r²SCAN run on hexagonal FGT (Fe₃GeTe₂) (P6₃/mmc) finished: cell volume per atom = 20.3 Å3/atom
r2SCAN+rVV10 run on BaSrZnWO6 (F-43m) finished: CBM effective mass = 1.68 m_e
r²SCAN run on orthorhombic ScPtSi₂ (Pnma), (101) surface plane finished: surface energy = 1.46 J/m2
r2SCAN+rVV10 run on monoclinic InTe₂Se (P2₁/m) finished: K0 = 36 GPa
r²SCAN run on orthorhombic Gd₂CoSn₆ (Cmmm) finished: elongation of the equilibrium crystal habit = 1.03, flatness of the equilibrium crystal shape = 1.01, Wulff area ratio A_{hkl}/A_total for the dominant form = 25 %, mean surface energy of the equilibrium morphology = 0.898 J/m2, formation energy at a particle size of 5 nm = -0.226 eV per atom, sphericity Ψ of the equilibrium particle shape = 0.95
r²SCAN run on cubic LiWRu₂ (Fm3̄m) finished: K0 = 239 GPa
r²SCAN run on trigonal Sc₂Zr₃N₄ (P3̄m1), Cu at infinite dilution finished: ΔH_sol(Cu) = 2.30 eV, E_sol(Cu) at the solubility limit = 2.76 eV, lattice volume change per dissolved copper atom = 11.0 Å³, change in heat of solution ΔH_sol on going from the elemental reference to saturation = 0.46 eV
HSE run on anglesite (lead sulfate) finished: theoretical direct gap Eg^dir = 5.90 eV